The reaction [C4H9S]* + MoO2Cl2 → Cl* + [C4H9S]MoO2Cl at a full inhibitor layer of butanethiol (bound by BuSH + OH* → C4H9S* + H2O; 3.8 per nm²) on hydroxylated monoclinic HfO₂(1̄11) surface with 2.3 terminal and 2.3 bridging OH groups per nm² (1.31 nm² cell) was studied in ωB97M-V//r2SCAN+rVV10 (remark: not checked against measurements), where its reaction energy (from the separated reactants to the separated products) equals 0.46 eV.
The reaction C2H5S2* → C2H4 + HS* + S* at a full inhibitor layer of 1,2-ethanedithiol (bound by ethanedithiol → C2H5S2* + ½ H2; 3.2 per nm²) on clean ruthenium (0001) surface (1.57 nm² cell) was studied in r2SCAN+rVV10 (remark: this method missed its lab check on layers' densities and losses; other bonds change too; the products may lie far above their lowest places), where its reaction energy (to the adsorbed products) equals -1.34 eV.
The reaction [C4H9S]* + TaCl5 → Cl* + [C4H9S]TaCl4 at a full inhibitor layer of butanethiol (bound by BuSH → C4H9S* + ½ H2; 6.1 per nm²), less one molecule per cell, on clean tungsten (110) surface (1.48 nm² cell) was studied in optB88-vdW//r2SCAN+rVV10 (remark: not checked against measurements; other bonds change too; the reference layer relaxed to a lower form), where its reaction energy (from the separated reactants to the separated products) equals 1.20 eV.
Within optB88-vdW//r2SCAN+rVV10, the reaction O-H* + HfCp(NMe2)3 → O-Hf(C5H5)(NMe2)2* + HNMe2 (HfCp(NMe2)3 = (cyclopentadienyl)tris(dimethylamido)hafnium) at a full inhibitor layer of (dimethylamino)dimethyl(octyl)silane (bound by SiMe2(nOct)(NMe2) + H* → SiC10H23* + C2H7N; 2.8 per nm²), less one molecule per cell, on amorphous SiO2 with 4.1 OH per nm² (1.45 nm² cell) (remark: not checked against measurements; one patch of a glass that a learned potential made; the reference layer relaxed to a lower form; the slab has a lower form) is found to have a reaction energy (from the separated reactants to the adsorbed products) of -0.77 eV.
Within r2SCAN+rVV10, the reaction O-H* + Hf(OtBu)4 → O-Hf(OtBu)3* + tBuOH (Hf(OtBu)4 = tetrakis(tert-butoxo)hafnium) on H/O/TiN(111) with a full O layer on the next-layer N sites and an H:O ratio of 1:3, H sitting on O (1.62 nm² cell) (remark: not checked against measurements; the gaseous product is hardly bound there) is found to have a reaction energy (from the separated reactants to the adsorbed products) of -1.67 eV.
Within ωB97M-V//r2SCAN+rVV10, the reaction Si-H* + Hf(MeCp)2Me(OMe) → Si-Hf(MeCp)2(OMe)* + CH4 (Hf(MeCp)2Me(OMe) = methoxo(methyl)bis(methylcyclopentadienyl)hafnium) on Si(100)(2×1) saturated with one NH₂/H pair per dimer (all NH₂ on one side of the row) (1.18 nm² cell) (remark: not checked against measurements; the gaseous product is hardly bound there) is found to have a reaction energy (from the separated reactants to the adsorbed products) of -0.41 eV.
The reaction [C2H5S2]* + Ru(tmm)(CO)3 → [C2H5S2]Ru(tmm)(CO)2* + CO (Ru(tmm)(CO)3 = tricarbonyl(trimethylenemethane)ruthenium) at a full inhibitor layer of 1,2-ethanedithiol (bound by ethanedithiol + NH2* → C2H5S2* + NH3; 3.4 per nm²) on a-Si₃N₄ with an areal density of 4.3 per nm² for NH₂ and 4.3 per nm² for NH (1.16 nm² cell) was studied in HSE06-D3(BJ)//r2SCAN+rVV10 (remark: not checked against measurements; its edge-sharing tetrahedra may be unusually reactive; one patch of a glass that a learned potential made; the reference layer relaxed to a lower form; the slab has a lower form), where its reaction energy (from the separated reactants to the adsorbed products) equals 0.06 eV and its reaction energy (from the separated reactants to the separated products) equals 0.28 eV.
The reaction O-[C5H13O2Si]* + MoCl5 → O-MoCl4* + [C5H13O2Si]Cl* at a full inhibitor layer of trimethoxy(propyl)silane (bound by Si(nPr)(OMe)3 + H* → SiC5H13O2* + CH4O; 2.3 per nm²), less one molecule per cell, on m-ZrO₂(1̄11) hydroxylated with 4.5 bridging OH nm⁻² (1.33 nm² cell) was studied in optB88-vdW//r2SCAN+rVV10 (remark: not checked against measurements; other bonds change too), where its reaction energy (from the separated reactants to the adsorbed products) equals -2.46 eV.
Within rev-vdW-DF2//r2SCAN+rVV10, the reaction O-H* + Hf(NMe2)4 → O-Hf(NMe2)3* + HNMe2 (Hf(NMe2)4 = tetrakis(dimethylamido)hafnium) at a full inhibitor layer of bis(dimethylamino)dimethylsilane (bound by SiMe2(NMe2)2 + H* → SiC4H12N* + C2H7N; 2.8 per nm²), less one molecule per cell, on wurtzite CoO(0001) with 5.7 bridging OH per nm² (a model of cobalt's native oxide) (1.40 nm² cell) (remark: not checked against measurements; this method nearly closes the oxide's gap) is found to have a reaction energy (from the separated reactants to the adsorbed products) of -0.26 eV and a reaction energy (from the separated reactants to the separated products) of -0.10 eV.
Within HSE06-D3(BJ)//r2SCAN+rVV10, the reaction SiCl4 → SiCl3* + Cl* (with one of the surface's OH pulled off it and onto the Si in the product's settled form, so that the unit has no bond to the surface) on amorphous Al₂O₃ surface bearing 7.2 OH groups per nm² (1.11 nm² cell) (remark: not checked against measurements; a product has no bond to the surface, and might desorb; one patch of a glass that a learned potential made; other bonds change too; the slab has a lower form) is found to have a reaction energy (from the separated reactants to the adsorbed products, with the surface annealed) of -1.36 eV.
The reaction Ru(EtCp)2 → Ru(EtCp)* + EtCp* (Ru(EtCp)2 = bis(ethylcyclopentadienyl)ruthenium) on Mo(110) surface covered by half a monolayer of oxygen on triply coordinated sites in a (2×1) pattern (1.12 nm² cell) was studied in optB88-vdW//r2SCAN+rVV10 (remark: not checked against measurements), where its reaction energy (from the separated reactants to the adsorbed products, with the surface annealed) equals -0.80 eV.
Within optB88-vdW//r2SCAN+rVV10, the reaction MoCl5 → MoCl4* + Cl* at a full inhibitor layer of (dimethylamino)trimethylsilane (bound by SiMe3(NMe2) → SiC5H14N* + ½ H2; 2.0 per nm²) on bare Cu(100) (1.01 nm² cell) (remark: not checked against measurements) is found to have a reaction energy (from the separated reactants to the adsorbed products) of -2.27 eV.
The reaction AlMe2(OiPr) → C5H12AlO* + H* (by C-H scission; AlMe2(OiPr) = isopropoxodimethylaluminium) on Ru(0001) surface covered by disordered RuO₂ with 3.8 OH/nm² (Ru native-oxide model) (1.57 nm² cell) was studied in optB88-vdW//r2SCAN+rVV10 (remark: not checked against measurements; a structure isn't fully relaxed; its electronic state is in doubt; one patch of a glass that a learned potential made; other bonds change too; the reference surface relaxed to a lower form), where its reaction energy (from the separated reactants to the adsorbed products) equals -2.38 eV.
The reaction [C5H5N]* + Ru(tmm)(CO)3 → [C5H5N]Ru(tmm)(CO)2* + CO (Ru(tmm)(CO)3 = tricarbonyl(trimethylenemethane)ruthenium) at a full inhibitor layer of pyridine (bound by pyridine → C5H4N* + H*; 2.0 per nm²), less one molecule per cell, on amorphous MoO3 with 4.1 OH per nm² (a model of molybdenum's native oxide) (1.46 nm² cell) was studied in optB88-vdW//r2SCAN+rVV10 (remark: not checked against measurements; a structure isn't fully relaxed; one patch of a glass that a learned potential made), where its reaction energy (from the separated reactants to the separated products) equals 1.37 eV.
Within RPBE//r2SCAN+rVV10, the reaction C4H10O3P* + H2 → BuPO3H2 + H* at a full inhibitor layer of butylphosphonic acid (bound by BuPO3H2 → PC4H10O3* + H*; 3.8 per nm²) on clean TiSi₂(001) with the C54 structure (1.57 nm² cell) (remark: r2SCAN+rVV10 missed its lab check on layers' densities and losses; the slab has a lower form) is found to have a reaction energy (from the separated reactants to the adsorbed products) of 0.49 eV, a reaction energy (from the separated reactants to the separated products) of 1.36 eV, a reaction energy (from the separated reactants to the separated products, with the surface annealed) of 1.07 eV and a desorption energy of the gaseous product of 0.87 eV.
Within optB88-vdW//r2SCAN+rVV10, the reaction MoO2Br2 → MoOBr2* + O* on bare cubic TaN(100), distorted (1.54 nm² cell) (remark: not checked against measurements; a structure isn't fully relaxed; its electronic state is in doubt; other bonds change too; the ideal slab's distortion is peculiar to this cell; the product is barely a minimum) is found to have a reaction energy (from the separated reactants to the adsorbed products) of -4.94 eV.